Simulation summary

PBEsol predicts that CaMg3O4 in Cmmm has a G_Hill of 103.4 GPa, a modulus of elasticity (Hill average) of 250.6 GPa, a Poisson's ratio νH in the Hill approximation of 0.211, an isotropic aggregate VP of 8.967 km/s and a speed of sound (shear waves, polycrystal) of 5.424 km/s.
r2SCAN gives Al5As2P3 in Cm (at 2 GPa) an atomic volume of 21.0 Å3/atom.
PET-MAD-S 1.6 (machine-learned potential) predicts that AuSbSr in P-6m2 has a single-crystal elastic constant C44 of 23.74 GPa, a Poisson's ratio νH in the Hill approximation of 0.258, an isotropic aggregate VP of 3.390 km/s, a speed of sound (shear waves, polycrystal) of 1.936 km/s and an elastic-constant Debye temperature TD of 210.0 K.
r2SCAN predicts that BrCa4ClH6 in C2/m (+0.75% biaxial strain parallel to (010)) has a computed minimum direct band gap of 2.366 eV.
HSEsol predicts that SSnY2 in R-3m has a single-crystal elastic constant C13 of 84.10 GPa, a single-crystal elastic constant C33 of 115.2 GPa, a single-crystal elastic constant C44 of 41.01 GPa, a Poisson's ratio νH in the Hill approximation of 0.394, an isotropic aggregate VP of 4.207 km/s and a speed of sound (shear waves, polycrystal) of 1.763 km/s.
HSE06 predicts that Nb2PdSi2 in Immm (-1.5% uniaxial strain along [100]) has a frequency of the lowest Γ-point optical mode (negative values denote imaginary frequencies) of 95.79 1/cm.
MS2 predicts that Ag2B2SeTe3 in C2 ((001)-plane biaxial strain: +3%, cell clamped out of plane) has a computed minimum direct band gap of 1.312 eV.
LDA predicts that S2Se3Sn6Te in P2/m (remark: doubtful: it includes the strain energy of another functional's geometry) has a ΔEf of -0.41 eV per atom.
LDA predicts that Mg2Zn2S3Te in Amm2 (-3.6% uniaxial strain along [010]) has a ΔE vs. the undeformed cell of 6.349 meV per atom and an applied uniaxial stress (σ > 0 for tension) of -2.536 GPa.
HSE06 gives B2PSb in R3m a computed energy band gap of 0.95 eV.
PET-OMat-S (machine-learned potential) predicts that InSbTi in P4/nmm has a ΔEf of -0.16 eV per atom.
LDA gives YHBrI in P63mc (-1% uniaxial strain along [0001]) a ΔE vs. the undeformed cell of 0.296 meV per atom and an applied uniaxial stress (σ > 0 for tension) of -0.345 GPa.